Cr-Pd-Al compound CrPdAl2 (space group No. 123) | r2SCAN | stiffness matrix element C11 245 GPa | stiffness matrix element C12 21.1 GPa | stiffness matrix element C13 119 GPa | stiffness matrix element C33 179 GPa | stiffness matrix element C44 113 GPa | stiffness matrix element C66 1.8 GPa